Calculated properties

Task: estimate the DD-RSH-CAM result for hydrogen at an interstitial site in antiperovskite BiSr3N.
Answer: transition level above valence band (+1/0) 0.96 eV and transition level below conduction band (+1/0) 0.00 eV

Task: estimate the HSE result for the chlorine vacancy in triclinic C17H17ClN2O3 in #2.
Answer: transition level above valence band (0/-1) 2.40 eV and transition level below conduction band (0/-1) 1.08 eV

Task: estimate the HSE result for the zinc vacancy in rhombohedral Mg4ZnSe5 (magnesium zinc selenide) in #160 (remark: further charges may be stable).
Answer: transition level above valence band (+2/0) 0.81 eV, transition level below conduction band (+2/0) 2.24 eV, transition level above valence band (0/-1) 1.39 eV, transition level below conduction band (0/-1) 1.65 eV, transition level above valence band (-1/-2) 1.42 eV and transition level below conduction band (-1/-2) 1.63 eV

Q: What does DD-RSH-CAM give for a chlorine substitutional on oxygen in monoclinic cadmium arsenate in #14 (at (0.12, 0.56, 0.11) on a 4e lattice site)?
A: The transition level above valence band (+1/-1) is 4.57 eV and the transition level below conduction band (+1/-1) is 0.77 eV.

Q: What does HSE give for P on O's site in ZrO2 in Pca21 (site 4a at 0.13 0.43 0.36) (remark: further charges may be stable)?
A: The transition level above valence band (+3/+1) is 2.94 eV, the transition level below conduction band (+3/+1) is 2.56 eV, the transition level above valence band (+1/-1) is 3.31 eV and the transition level below conduction band (+1/-1) is 2.19 eV.

Task: estimate the r2SCAN with HSE06 band edges result for interstitial H in V2O3(SeO4)2 in C2/c.
Answer: transition level above valence band (+1/0) 2.44 eV and transition level below conduction band (+1/0) 1.30 eV

Q: What does r2SCAN with HSE06 band edges give for the oxygen vacancy in tetragonal BaLa2ZnO5 (barium lanthanum zinc oxide) in #140 (4c position, (x, y, z) = (0, 0, 0)) (remark: further charges may be stable)?
A: The transition level above valence band (+2/0) is 2.96 eV and the transition level below conduction band (+2/0) is 1.70 eV.

Q: What does DD-RSH-CAM give for hydrogen at an interstitial site in monoclinic ScInF4 (scandium indium fluoride) in #15?
A: The transition level above valence band (+1/-1) is 2.44 eV and the transition level below conduction band (+1/-1) is 2.33 eV.

Q: What does DD-RSH-CAM give for N on O's site in Li6Ho(BO3)3 in P21/c (site 4e at 0.35 0.69 0.16) (remark: 4f levels left out)?
A: The transition level above valence band (+1/0) is 2.24 eV, the transition level below conduction band (+1/0) is 6.89 eV, the transition level above valence band (0/-1) is 4.32 eV and the transition level below conduction band (0/-1) is 4.80 eV.

Task: estimate the r2SCAN with HSE06 band edges result for lithium at an interstitial site in triclinic Ca2Se3O8 in #2 (remark: further charges may be stable).
Answer: transition level above valence band (+1/0) 2.80 eV and transition level below conduction band (+1/0) 2.12 eV

Q: What does HSE give for a nitrogen substitutional on oxygen in scheelite-type barium tungstate in #88?
A: The transition level above valence band (+3/+2) is 0.99 eV, the transition level below conduction band (+3/+2) is 5.32 eV, the transition level above valence band (0/-1) is 2.65 eV and the transition level below conduction band (0/-1) is 3.67 eV.

Task: estimate the DD-RSH-CAM result for S on F's site in Li2GeF6 in P42/mnm (site 8j at 0.31 0.31 0.35) (remark: further charges may be stable).
Answer: transition level above valence band (0/-1) 8.87 eV and transition level below conduction band (0/-1) 4.81 eV